{"formula": "hexagonal YLaO3", "sg": "P6_3/mmc", "xc": "HSE06+BSE", "refractive index at 589 nm including excitonic effects": 2.062}
{"formula": "trigonal Lu2H2ClI3", "sg": "P3m1", "xc": "HSE06+BSE", "refractive index at 589 nm including excitonic effects": 2.505}
{"formula": "BaAlGaSe4", "sg": "Ama2", "case": "+3% uniaxial strain along [001]", "xc": "HSE06+BSE", "refractive index at 589 nm including excitonic effects": 2.531}
{"formula": "orthorhombic Zn2MgSe3", "sg": "Pmn2_1", "case": "on the lattice of MgZn2S3", "xc": "HSE06+BSE", "refractive index at 589 nm including excitonic effects": 2.619}